DFT results

| Compound | Symmetry | System | Functional | Remark | Result |
|---|---|---|---|---|---|
| Al5NiRu5Nb | #119 | neutral missing Al atom (site 3 of 3), 24-site supercell, all Δμ = 0 relative to the elemental phases | optB86b-vdW | doubtful: it includes the strain energy of another functional's geometry | energy of formation 4.01 eV |
| V2TiGe2 | #127 | - | DFT (PBEsol) | - | density of electronic states g(E) within roughly 0.4 eV on either side of the Fermi level 0.616 states/eV per atom |